Simulation summary

With PBEsol, we obtain for Mg6PbO8 in Fm-3m a me* of 0.33 m_0. With r2SCAN, we obtain for InPd₂SnBi in C2/m a volume of 22.6 Å³ per atom.